PtTi4N3 (P-6m2) by r2SCAN meta-GGA => crystal density 8.01 g/cm³, cohesive energy of the solid 6.47 eV/atom, Fermi-level density of states 0.472 per eV per atom
Zr3Co2Ni2Sn3 (I-4m2, No. 119) by DFT (PBEsol) => crystal density 8.35 g/cm³, energy relative to competing phases 41 meV per atom, Fermi-level density of states 0.13 per eV per atom